First-principles data

With r2SCAN on HSE06 geometries, we obtain for a defect pair of a magnesium-on-silicon substitution and an oxygen interstitial defect in 4H-silicon carbide (4H polytype, charge +1, spin 1/2, on the quasi-cubic site of Si, about C1 symmetry, nucleus: Mg with 1 O at 1.99 Å and 4 C at 2.02 to 2.46 Å, part of the defect, 2.1 Å from the atom with the most spin) a ²⁵Mg quadrupolar coupling constant CQ of -17.2 MHz and a N↑ − N↓ in the atom's Voronoi cell of 0.057 electrons.
Calculations on an In atom (bonded to 6 O; 3.74 Å from the defect) at an O vacancy holding two H (charge +2; as one H on metal and a hydroxyl; the missing O was bonded to 1 In, 1 Ga and 2 Zn; nearest metals Zn at 2.0 Å, Zn at 2.0 Å, In at 2.2 Å, Ga at 2.4 Å and Zn at 3.4 Å) in amorphous mixed oxide of indium, gallium and zinc in the atomic proportions 1:1:2 with HSE06 on r2SCAN geometries (remark: such values missed their lab check, which had only other elements; a learned potential made the glass) yield a ¹¹⁵In C_Q of 177 MHz.
Calculations on a defect pair of a substitutional magnesium dopant and a carbon vacancy in diamond (carbon) (net spin 2 μB at charge -2 and 1 μB at charge -3) with HISS (remark: an unsure charge correction) yield a mass-weighted structural difference ΔQ = (Σ mi ΔR_i²)^½ between charge states -2 and -3 of 0.46 amu^½ Å and a largest single-atom relaxation between charge states -2 and -3 of 0.07 angstrom.
With r²SCAN, we obtain for a free-standing wire, 0.96 nm across and running along [110], of Al3Zr (zirconium trialuminide) (I4/mmm, no. 139) (D023 structure, 24 atoms per repeat, as Al18Zr6) (remark: magnetic here, unlike the bulk, perhaps spuriously; functionals differ widely on its moments; another spin state competes) a density of states at the Fermi level of 0.479 states/(eV atom).
Calculations on a V_O–F complex near the SiO2/GaN(1-100) interface (0.7 Å into the amorphous SiO2 from interface 1) with HSE (remark: one site in one model; not checked against measurements) yield a final-minus-initial energy of the passivation reaction, exchanging atoms with molecular F2, at EF = Ev + Eg/2 of GaN of -4.90 eV and a reaction energy of passivation by HF with 1/2 H2 released (negative if exothermic), EF at mid-gap of GaN of -2.00 eV.
With HISS + one-dimensional multiphonon theory with HSE06 coupling, we obtain for a defect pair of a silicon-on-aluminum substitution and a nitrogen vacancy defect in wurtzite aluminum nitride (net spin 0 μB at charge -2 and 1 μB at charge -3) (remark: one charge is never the lowest (negative U); one vibration describes it poorly; such values missed their lab check badly, and real capture can be far faster) an electron capture cross-section σn at 300 K via direct multiphonon emission, defect charge q = -2 before capture of 8.7e-20 cm².
With CCSD(T)//ωB97X-D3(BJ), we obtain for the gas-phase dissociation NbEtF4 → NbF4 + C2H5 (remark: not checked against measurements) a ΔE_diss(0 K) of 2.28 eV.
Calculations on the gas-phase protolysis WH(CH3)5 + H2 → WH2(CH3)4 + CH4 with transition-state theory with Eckart tunneling on r2SCAN-D4//ωB97X-D3(BJ) (remark: the same calculation in ωB97M-V missed its lab check on rates) yield a decadic logarithm of the reaction rate constant in cm³ per molecule per second at 100 °C in the high-pressure limit of -17.2, a decadic logarithm of the reaction rate constant in cm³ per molecule per second at 200 °C in the high-pressure limit of -16.2, a decadic logarithm of the reaction rate constant in cm³ per molecule per second at 300 °C in the high-pressure limit of -15.6 and a decadic logarithm of the reaction rate constant in cm³ per molecule per second at 400 °C in the high-pressure limit of -15.1.
With r2SCAN+rVV10//rev-vdW-DF2, we obtain for Si2Cl6(ads) → SiCl2SiCl3(ads) + Cl(ads) on NbSi2(10-12) (Si termination, Br precoverage 5.2 nm⁻²) (1.53 nm² cell) (remark: the same calculation in rev-vdW-DF2 missed its lab check on clean surfaces' barriers; the surface itself rearranges; DFT didn't follow the whole path) a forward barrier Ea,fwd, referenced to the adsorbed reactant of 1.08 eV.
Calculations on Si–O bond cleavage in Si(OH)3-OSiH3 (a cluster model of SiO2) by HF2⁻ in aqueous solution (6 further explicit waters, etchant at 1 mol/L, associative path) with ωB97M-V/C-PCM//B3LYP-D4 (remark: this method missed its lab check) yield a ΔGRC relative to isolated reactants (T = 25 °C) of 4.8 kJ/mol, a G(TS1) − G(separated reactants) for Si–F formation at 25 °C of 60.8 kJ/mol, a free energy ΔG of the reaction intermediate referenced to infinitely separated reactants (adduct, 25 °C) of 34.8 kJ/mol, a G_rel of transition state 2 (H transfer and Si–O bond rupture, 25 °C, zero at the isolated reactants) of 46.0 kJ/mol and a Gibbs free energy of the product complex relative to the separated reactants at 25 °C of 11.6 kJ/mol.
With r2SCAN+rVV10, we obtain for the reaction O-Sb(OEt)2* + H → O-Sb(OEt)* + EtOH (ligand's removal by a hydrogen atom; following O-H* + Sb(OEt)3 → O-Sb(OEt)2* + EtOH; the grafted Sb is bonded to one O of the surface) on SiO2(101) surface (α-cristobalite) bearing 4.9 OH/nm² as single silanols (1.63 nm² cell) a change in activation energy on including ZPE, with the adsorbed state as the initial state of 0.04 eV, a ZPE correction to the transition state energy, referenced to the separated reactants of 0.07 eV, a change in zero-point energy on adsorption, before reaction of 0.03 eV and a zero-point vibrational contribution to the energy of reaction, from isolated reactants to isolated products of 0.24 eV.
Calculations on the transition state for the gas-phase protolysis reaction Ti(CH3)Cl3 + N2H4 → Ti(NH2NH)(CH3)Cl2 + HCl (singlet path) with ωB97X-D3(BJ) yield a bond-forming H···Cl distance of 1.59 angstrom and a Mayer's bond order for the nascent hydrogen-chlorine bond of 0.54.
With r²SCAN, we obtain for a defect pair of an oxygen-on-arsenic substitution and a zinc-on-gallium substitution in zinc-blende gallium(III) arsenide (charge 0, atom: Zn with 3 As at 2.38 Å, part of the defect) a net Bader charge on Zn in the ground state of 0.55 e.
With HSE06 ΔSCF on r2SCAN geometries, we obtain for a defect pair of a substitutional selenium dopant and a substitutional tellurium dopant in silicon-I (charge +2, atom: Te with 3 Si at 2.58 Å, part of the defect) (remark: such values missed their lab check, which had only other elements; one k-point can split like atoms by about 0.3 eV) a Te 3d core-level shift with respect to Te_Si in the +2 charge state of -0.79 eV.
Calculations on an O atom (bonded to 2 Ga and 1 Zn; 2.91 Å from the defect) at an O vacancy holding one H (charge +1; as H on metal; the missing O was bonded to 1 Ga and 3 Zn; nearest metals Zn at 2.0 Å, Zn at 2.0 Å, Ga at 2.1 Å, Zn at 2.1 Å and Ga at 3.2 Å) in amorphous gallium zinc oxide with an atomic Ga:Zn ratio of 1:1 with HSE06 on r2SCAN geometries (remark: such values missed their lab check; a learned potential made the glass) yield a ¹⁷O quadrupole coupling constant (C_Q) of 5.23 MHz.
With r²SCAN, we obtain for cleavage along the (0001) plane of MoSi2 (molybdenum disilicide) (P6222, no. 180) (C40 structure, cut between atomic planes 2.19 Å apart, with Mo and Si outermost on both sides) (remark: treated as a metal, though r2SCAN gives it a small gap) a rigid decohesion energy at an opening of 0.15 Å of 0.174 J m⁻², a rigid decohesion energy at an opening of 0.3 Å of 0.581 J m⁻², a rigid decohesion energy at an opening of 0.45 Å of 1.092 J m⁻², a rigid decohesion energy at an opening of 0.5 Å of 1.269 J m⁻², a rigid decohesion energy at an opening of 0.6 Å of 1.621 J m⁻² and a rigid decohesion energy at an opening of 0.8 Å of 2.284 J m⁻².